{"compound": "methylated amorphous SiO2 (a model of SiOCH), with 2.8 Si-CH3 and 1.4 OH per nm²", "system": "reaction Ru(tmm)(CO)3 → Ru(tmm)(CO)2* + CO (Ru(tmm)(CO)3 = tricarbonyl(trimethylenemethane)ruthenium) at a full inhibitor layer of butylphosphonic acid (bound by BuPO3H2 + OH* → PC4H10O3* + H2O; 0.7 per nm²), 1.45 nm² cell, gas at 10 Pa", "method": "transition-state theory on r2SCAN+rVV10", "remark": "not checked against measurements; one patch of a glass that a learned potential made; the slab may have a lower form; with estimated vibrations", "base-10 logarithm of the per-site net rate in s⁻¹ at 150 °C, assuming no competing reactions": -16.8, "base-10 logarithm of the per-site net rate in s⁻¹ at 250 °C, assuming no competing reactions": -13.7, "base-10 logarithm of the per-site net rate in s⁻¹ at 350 °C, assuming no competing reactions": -11.6}
{"compound": "one adsorbed Cu atom at an A-type step (square microfacet) of Cu(111) with an alternating Cu–Ru step edge", "method": "r2SCAN+rVV10", "remark": "this method missed its lab check on metal adatoms; the added element's arrangement is assumed", "E_ads at the step foot (vs. free atom, negative = bound) [eV]": -3.981}
{"compound": "bare Si(100), with buckled dimers (p(2×2))", "system": "C atom (bonded to 2 H and 2 C; 2.9 Å above the adsorbate-free surface's top heavy atom) of intact adsorbed BuSH, coverage 0.85 per nm²", "method": "r2SCAN on r2SCAN+rVV10 geometries", "ground-state Bader charge of C [e]": 0.08, "Bader charge on C in the core-hole state, including the charge of the hole [e]": -1.08, "ΔN_Bader of the adsorbate (core-hole state minus ground state, overestimates charge transfer)": 0.15}
{"compound": "a-InGaZnO₄ at a low density of 4.75 g/cm³", "system": "In atom (bonded to 5 O; 3.81 Å from the defect) at an O vacancy holding one H (charge -1; as H on metal; the missing O was bonded to 2 In and 1 Ga; nearest metals Ga at 1.6 Å, In at 2.3 Å, Ga at 3.3 Å, In at 3.6 Å and In at 3.7 Å)", "method": "LAK on r2SCAN geometries", "remark": "such values missed their lab check, which had only other elements; a learned potential made the glass; metals trap two of the electrons, and in HSE06 such forms are almost never as stable as charge +1", "QCC C_Q for In-115 [MHz]": 230}
{"compound": "Cu_Mo in free-standing monolayer 2H-MoTe₂", "method": "rev-vdW-DF2", "preferred charge state when the Fermi level lies at the middle of the band gap [e]": 0.00}
{"compound": "Os", "space_group": "P63/mmc", "system": "free-standing 1.08 nm thick (0001) film, 5 atomic layers, 300 K, current along [1-100]", "method": "PBEsol on rescaled r2SCAN geometries", "remark": "not checked against measurements", "Sharvin conductance per unit width [G₀/nm]": 21.9, "ballistic conductance normalised to cross-sectional area [×10¹⁵ S/m²]": 1.58, "per-area ballistic conductance ratio (G/A)/(G/A)_bulk": 1.39, "electrical conductivity normalized to the bulk value for the same constant relaxation time": 1.08}
{"compound": "reaction Ru(PhEt)(chd)* → Ru(cyclo[CH2CHCHCHCHCH])(PhEt)* + H* on Ru(0001) precovered with 10.1 H per nm²", "system": "1.59 nm² cell, PhEt: ethylbenzene, chd: 1,3-cyclohexadiene", "method": "harmonic transition-state theory on RPBE//rev-vdW-DF2", "remark": "the search may have missed a lower arrangement of the layer; may be too fast, as any rise to the separated fragments isn't counted; the reactant is unbound in this method, so this means little", "base-10 logarithm of the forward reaction rate constant in s⁻¹ at 200 °C": 6.7, "base-10 logarithm of the forward reaction rate constant in s⁻¹ at 300 °C": 7.8, "base-10 logarithm of the forward reaction rate constant in s⁻¹ at 400 °C": 8.6}
{"compound": "HfO2", "space_group": "Pca21", "system": "La on Hf's site", "method": "hybrid DFT (HSE06)", "remark": "the carriers may be the host's own; a charge may not be stable; not checked against measurements", "q_max (stable charge states) [e]": 1}
{"compound": "pristine (0001) face of the α polymorph of Al₂O₃", "system": "ordered monolayer of the phosphonic acid C18H39O3P (R-PO(OH)2 → RPO3H* + H*, R = octadecyl, H* on a surface anion), surface density 5.11 molecules per nm², 1 in each cell", "method": "rev-vdW-DF2", "remark": "this kind of calculation missed its lab check; such tilts were far too large; protons moved, so the layer isn't quite the equation's product; includes a rearrangement of the surface", "chain tilt θ_t away from the perpendicular to the surface [degrees]": 30}
{"compound": "perovskite compound LaAlO₃", "system": "(001)-oriented film under -1% biaxial strain, space group I4/mcm, pseudocubic axes with a ≤ b, single domain, 0 K, constant strain", "method": "DFT (PBEsol)", "remark": "not checked against measurements", "ΔD/(ε_0 ΔE) normal to the film between E = ±1 MV/cm": 27.4, "out-of-plane ΔP at 1 MV/cm [μC cm⁻²]": 2.34, "capacitive energy density at 1 MV/cm (E ⊥ film plane) [J/cm³]": 1.18}
{"compound": "CoSi₂(111) (bare, Si-Co-Si termination)", "system": "N atom (bonded to 3 Si of the surface) of adsorbed atomic N, areal coverage of 0.91 per square nanometer", "method": "r2SCAN on r2SCAN+rVV10 geometries", "remark": "a bond of the surface opens", "ground-state Bader charge of N [e]": -2.17, "Bader charge on N in the core-hole state, including the charge of the hole [e]": -1.74, "ΔN_Bader of the adsorbate (core-hole state minus ground state, overestimates charge transfer)": 0.57}
{"compound": "3C-SiC", "system": "gallium dopant on a carbon site", "method": "r2SCAN with HSE06 band edges", "remark": "such peaks were too low in GaN; this method missed its lab check on levels", "peak photon energy emitted if hole capture by the -1 charge state is radiative [eV]": 1.47}
{"compound": "Ta", "space_group": "Im-3m", "system": "free-standing 0.7 nm thick (110) film, 3 atomic layers, with 6.5 N atoms/nm² adsorbed in an ordered layer on the top face, 300 K, current along [1-1-1]", "method": "PBEsol + non-self-consistent spin-orbit coupling on rescaled r2SCAN geometries", "remark": "not checked against measurements", "Sharvin conductance per unit width [G₀/nm]": 7.69, "ballistic conductance normalised to cross-sectional area [×10¹⁵ S/m²]": 0.856, "per-area ballistic conductance ratio (G/A)/(G/A)_bulk": 0.472, "electrical conductivity normalized to the bulk value for the same constant relaxation time": 0.270, "ballistic conductance normalized to the clean-film value in the same crystallographic direction": 0.610}
{"compound": "attack of HF on Si(OH)₃-OSn(OH)₃ (a cluster representing tin silicate) that breaks the Si–O bond in water", "system": "1 M etchant, 3 more waters treated explicitly, associative channel", "method": "r2SCAN-D4/SMD//B3LYP-D4", "remark": "this method missed its lab check; includes the metal's uptake of water; the metal may hold too few waters; forms with a further bridge, which can be much lower, were left out", "Gibbs free energy of the reactant complex relative to the separated reactants at 25 °C [kJ/mol]": -53.7, "ΔG of TS1 for Si-F bond formation at 25 °C with respect to the separate reactants [kJ/mol]": 8.5, "ΔG(separated reactants → intermediate adduct) at 25 °C [kJ/mol]": -43.5, "G_rel(TS2) at 25 °C (Si–O bond rupture, isolated reactants = 0) [kJ/mol]": -27.5, "G(product complex) − G(separated reactants) at 25 °C [kJ/mol]": -46.5}
{"compound": "bcc Mo symmetric tilt Σ9 (221)/[11̄0] GB with Re solute", "system": "Γ = 1/0.89 atoms/nm²", "method": "RPBE", "remark": "the same calculation in r2SCAN missed its lab check", "E_seg at the most favorable segregation site, relative to a substitutional site in bulk Mo (negative if bound) [eV]": -0.49}
{"compound": "SiCl₂SiCl₃(ads) → SiCl₃(ads) + SiCl₂(ads) on NbSi₂(101̄2) with Si termination", "method": "RPBE//rev-vdW-DF2", "remark": "the saddle has no imaginary mode on a rigid slab", "reaction barrier measured from the adsorbed reactant [eV]": 0.74}
{"compound": "bare tungsten(110)", "system": "reaction [C4H9O3P]H* + MoO2Cl2 → [C4H9O3P]MoOCl2(OH)* at a full inhibitor layer of butylphosphonic acid (bound by BuPO3H2 → PC4H10O3* + ½ H2; 5.4 per nm²), less one molecule per cell,, 1.48 nm² supercell, gas pressure 10 Pa", "method": "transition-state theory on optB88-vdW//r2SCAN+rVV10", "remark": "not checked against measurements; from a constrained structure, not a true saddle; its electronic state is in doubt; other bonds change too; the adsorbed precursor is ionized, so this holds only at about one per cell; the reference layer relaxed to a lower form; the top may be a constrained point on the way into the layer; with estimated vibrations", "base-10 logarithm of the per-site net rate in s⁻¹ at 250 °C, assuming no competing reactions": 4.2, "base-10 logarithm of the per-site net rate in s⁻¹ at 400 °C, assuming no competing reactions": 3.2, "base-10 logarithm of the per-site net rate in s⁻¹ at 550 °C, assuming no competing reactions": 0.1}
{"compound": "the aqueous oxidation of the Ge-H bond of Ge(SiH3)F2-H (a cluster model of SiGe) by H2O2", "system": "3 further explicit waters, etchant at 1 mol/L, multistep oxidation", "method": "ωB97M-V/C-PCM//B3LYP-D4", "remark": "this method missed its lab check; the change with temperature is unreliable; probably too high, as this functional overestimates saddles with a long O-O bond; ωB97M-V's barriers for Ge and SiGe are far above those from measured etch rates", "common logarithm of the transition-state theory (TST) rate per bond per second in 1 molar etchant at 80 °C": -8.2}
{"compound": "AlN (101̄0) face with all top aluminum sites singly occupied by OH and all top nitrogen sites singly occupied by hydrogen", "system": "surface O atom (bonded to Al, and to Si of the adsorbate; level with the adsorbate-free surface's top heavy atom) beside the adsorbed product of the step O-H* + SiMe3(NMe2) → O-SiMe3* + HNMe2, areal coverage of 1.08 per square nanometer", "method": "r2SCAN on r2SCAN+rVV10 geometries", "remark": "the surface is metastable, as it has a lower form; the product may have lower forms", "ground-state Bader charge of O [e]": -1.64, "Bader charge on O in the core-hole state, including the charge of the hole [e]": -0.92}
{"compound": "aqueous equilibrium [MoO(OH)4]⁻ + Cl⁻ + H⁺ ⇌ [MoOCl(OH)3(H2O)]⁻", "method": "ωB97M-V/SMD//B3LYP-D4 with no outer waters and a literature proton hydration energy", "remark": "not checked against measurements, and ωB97M-V/SMD's mean absolute error on binding constants is 8.1 log units", "log_10 K (25 °C)": 6.6, "Δ_rG° at 25 °C [kJ/mol]": -37.7}
{"compound": "Al-terminated γ-TiAl(110) with one Al atom replaced by In at a depth of 5.5 Å", "system": "4-atom cell indexing", "method": "r2SCAN+rVV10 on rescaled rev-vdW-DF2 geometries", "remark": "the same calculation in rev-vdW-DF2 missed its lab check on pure metals; the slab may have a lower magnetic state", "ΔE for host + InH₃(g) → host with In in place of one Al + 3/2 H₂(g) + Al(s) [eV]": -1.53}
{"compound": "cubic MgO", "space_group": "#225", "system": "tensile axis ∥ [111], all other σ_ij = 0", "method": "DFT (r2SCAN)", "remark": "past the first instability in r2SCAN", "stiffness of the softest long-wavelength acoustic mode at a tensile strain of 17.5% [GPa]": -4.7, "stiffness of the softest long-wavelength acoustic mode at a tensile strain of 20% [GPa]": -18.0, "stiffness of the softest long-wavelength acoustic mode at a tensile strain of 22.5% [GPa]": -30.0, "stiffness of the softest long-wavelength acoustic mode at a tensile strain of 35% [GPa]": -70.2}
{"compound": "β-Si₃N₄(0001) with 6.0 OH/nm² and 6.0 NH/nm²", "system": "reaction [C4H12NSi]* + Ru(tmm)(CO)3 → [C4H12NSi]Ru(tmm)(CO)2* + CO (Ru(tmm)(CO)3 = tricarbonyl(trimethylenemethane)ruthenium) at a full inhibitor layer of bis(dimethylamino)dimethylsilane (bound by SiMe2(NMe2)2 + H* → SiC4H12N* + C2H7N; 2.0 per nm²), less one molecule per cell,, supercell area of 1.50 nm²", "method": "rev-vdW-DF2//r2SCAN+rVV10", "remark": "not checked against measurements; the slab has a lower form", "reaction energy before product desorption, relative to the separated reactants [eV]": 1.07, "reaction energy from the separated reactants to the separated products [eV]": 1.08}
{"compound": "HfO₂:Ti (Pca2₁, Ti on 12.5% of cation sites)", "system": "0 GPa, Hf₂₈Ti₄O₆₄ quasirandom supercell, single configuration, single domain, 1-axis on the long axis, 3-axis on the polarization vector as defined from cubic fluorite", "method": "hybrid DFT (HSE06)", "remark": "not checked against measurements; functionals disagree widely", "piezoelectric coefficient e33 [C/m2]": -2.56}